Formula  Symmetry  Functional  Remark  Result
Co9H5  I4/mmm  r²SCAN  -  maximum local magnetic moment 1.85 Bohr magnetons; spontaneous magnetization 1.54 T; abs((N_↑ − N_↓)/(N_↑ + N_↓)) at E_F 73 %; energy of the lowest non-ferromagnetic order relative to the ferromagnetic state 119 meV per magnetic atom
Ti5Ge  P-1, No. 2  r²SCAN  -  maximum local magnetic moment 0.82 Bohr magnetons; spontaneous magnetization 0.02 T; abs((N_↑ − N_↓)/(N_↑ + N_↓)) at E_F 3 %
ZnSc2CrO6  Ibca  r2SCAN+U  the magnetic order is undecided  maximum local magnetic moment 1.74 Bohr magnetons; spontaneous magnetization 0.21 T; energy of the lowest non-ferromagnetic order relative to the ferromagnetic state 1 meV per magnetic atom
W4CrFePtCu  Pbcm, No. 57  r²SCAN  -  maximum local magnetic moment 3.08 Bohr magnetons; spontaneous magnetization 0.08 T; abs((N_↑ − N_↓)/(N_↑ + N_↓)) at E_F 5 %
Y2NiSiO6  P-1, No. 2  r2SCAN+U  the magnetic order is undecided  maximum local magnetic moment 1.68 Bohr magnetons; spontaneous magnetization 0.18 T; energy of the lowest non-ferromagnetic order relative to the ferromagnetic state 0.0 meV per magnetic atom
Mn2TiO6  P21  r²SCAN  -  maximum local magnetic moment 2.43 Bohr magnetons; spontaneous magnetization 0.00 T; energy of the lowest non-ferromagnetic order relative to the ferromagnetic state -21 meV per magnetic atom
TcMn2B  I-4, No. 82  r²SCAN  -  maximum local magnetic moment 2.80 Bohr magnetons; spontaneous magnetization 0.01 T; abs((N_↑ − N_↓)/(N_↑ + N_↓)) at E_F 28 %; energy of the lowest non-ferromagnetic order relative to the ferromagnetic state -93 meV per magnetic atom
Mn2TiWO6  P1, No. 1  HSE06  -  maximum local magnetic moment 4.14 Bohr magnetons; spontaneous magnetization 0.00 T; energy of the lowest non-ferromagnetic order relative to the ferromagnetic state -44 meV per magnetic atom
Sc3Co4Pd2In2Sn  Immm, No. 71  BEEF-vdW  the magnetic order is undecided  maximum local magnetic moment 0.99 Bohr magnetons; spontaneous magnetization 0.18 T; abs((N_↑ − N_↓)/(N_↑ + N_↓)) at E_F 50 %; energy of the lowest non-ferromagnetic order relative to the ferromagnetic state 3 meV per magnetic atom
Pd3SnO5  Pmmm, No. 47  r2SCAN+rVV10  the magnetic order is undecided  maximum local magnetic moment 0.38 Bohr magnetons; spontaneous magnetization 0.09 T; abs((N_↑ − N_↓)/(N_↑ + N_↓)) at E_F 34 %; energy of the lowest non-ferromagnetic order relative to the ferromagnetic state 0.0 meV per magnetic atom
K3Mg3Mn2Zn7SbP8  Cm  r²SCAN  -  maximum local magnetic moment 3.99 Bohr magnetons; spontaneous magnetization 0.00 T; energy of the lowest non-ferromagnetic order relative to the ferromagnetic state -120 meV per magnetic atom
Mn2GeSe5  P-3m1  r2SCAN+rVV10  the magnetic order is undecided  maximum local magnetic moment 3.88 Bohr magnetons; spontaneous magnetization 0.50 T; abs((N_↑ − N_↓)/(N_↑ + N_↓)) at E_F 82 %; energy of the lowest non-ferromagnetic order relative to the ferromagnetic state 0.0 meV per magnetic atom
Co2NbMoS6  P63/mmc  r2SCAN+rVV10  -  maximum local magnetic moment 1.52 Bohr magnetons; spontaneous magnetization 0.00 T; abs((N_↑ − N_↓)/(N_↑ + N_↓)) at E_F 0.00 %; energy of the lowest non-ferromagnetic order relative to the ferromagnetic state -90 meV per magnetic atom
CoAlB  Pmmm, No. 47  r²SCAN  the magnetic order is undecided  maximum local magnetic moment 0.91 Bohr magnetons; spontaneous magnetization 0.27 T; abs((N_↑ − N_↓)/(N_↑ + N_↓)) at E_F 5 %; energy of the lowest non-ferromagnetic order relative to the ferromagnetic state 3 meV per magnetic atom
GaAl2MoTe6  Pnma  r2SCAN+rVV10  -  maximum local magnetic moment 1.04 Bohr magnetons; spontaneous magnetization 0.00 T; energy of the lowest non-ferromagnetic order relative to the ferromagnetic state -102 meV per magnetic atom
Sc2Ir2B  Imma, No. 74  r²SCAN  the magnetic order is undecided  maximum local magnetic moment 0.19 Bohr magnetons; spontaneous magnetization 0.01 T; abs((N_↑ − N_↓)/(N_↑ + N_↓)) at E_F 7 %; energy of the lowest non-ferromagnetic order relative to the ferromagnetic state 0.0 meV per magnetic atom